First-principles data

| formula | space group | theory | net moment [μB per atom] |
|---|---|---|---|
| CoHfB4 | Cmmm, no. 65 | r2SCAN meta-GGA | 0.00 |
| Ga3MgBa2 | Imm2, no. 44 | r2SCAN meta-GGA | 0.01 |
| PuLa3O8 | Cmcm, no. 63 | r2SCAN+U | 0.00 |
| RuMnTiHf | F-43m, no. 216 | r2SCAN meta-GGA | 0.17 |
| La2U2Se7 | Imm2 | r2SCAN+rVV10 | 0.36 |
| VCs3F6 | P2_1/c, no. 14 | r2SCAN+U | 0.20 |
| Fe7Si4O16 | P21/c | r2SCAN+U | 0.00 |
| Na2CuInF7 | Pnma | r2SCAN+U | 0.00 |